Calculated properties

ordered Si0.5Ge0.125Sn0.375 [P2, no. 3] was studied in SOGGA, where its energy of formation equals 0.1 eV per atom.